[PBE] Zr2VIr5B2 (space group P4/mbm): formation energy = -0.7 eV per atom
[PBEsol+U+V] GaMoO3 (space group R-3), element: Mo: mean U by linear response = 4.51 eV, mean V to the ligands by linear response = 0.89 eV, d share of the valence-band top by PBEsol+U+V = 54 %
[r²SCAN] Rb3W2Br9 (space group R3m): largest atomic moment = 1.30 μB, magnetisation = 0.00 T, lead of parallel spins over the best other order = -141 meV per magnetic atom
[r²SCAN] β-MnS (space group F-43m): density = 3.40 g/cm³, energy above competing phases = -99 meV/atom, cohesive energy = 4.21 eV/atom [experiment: density 3.3 g/cm³ (β, cubic, 298 K); MnS (Fm-3m): cohesive energy 4.03 eV per atom]
[r²SCAN+U] Na2MnO4 (sodium manganate) (space group Fddd): net magnetic moment = 0.0 μB per atom
[r²SCAN+rVV10] HgTlSi5As3 (space group R3m): volume = 25 Å³ per atom
[r²SCAN] CeNiSi (space group I41md): volume = 19 Å³ per atom
[PBE] KCd4As3 (space group R-3m): net magnetic moment = 0.0 μB per atom
[r²SCAN] VRh2Pd2 (space group Cmmm): net magnetic moment = 0.0 μB per atom
[r²SCAN+rVV10] Rb3AuGe4 (space group Pmmn): net magnetic moment = 0.0 μB per atom
[r²SCAN] Sc2Ir3Si5 (space group Ibam): net magnetic moment = 0.0 μB per atom
[r²SCAN] Ag2CdFe2Se5 (space group Cmc21): density = 5.55 g/cm³, energy above competing phases = 25 meV/atom, cohesive energy = 3.26 eV/atom
[PBE] HfPdSb (space group Pnma): net magnetic moment = 0.0 μB per atom
[r²SCAN+rVV10] K4Mn2OsAs4 (space group I-42m): net magnetic moment = 0.0 μB per atom
[PBE] TiVN2 (space group R-3m): bulk modulus = 274 GPa
[HSE06] KCaAs (space group F-43m): theoretical band gap = 1.9 eV